According to r²SCAN ΔSCF on r²SCAN+rVV10 geometries, a Hf atom (in a molecule with no bond to the surface; bonded to 4 I) of intact adsorbed HfI4 on Ru(0001) with 1 ML of H in fcc sites (adsorption density 0.99 nm⁻²) (remark: not checked against measurements; less sure for a transition metal in a compound) has an initial-state part of the Hf 4f7/2 shift (relative to Hf bonded to 4 I in gaseous HfI4, after adding the adsorbate-free surface's work function) of 0.09 eV.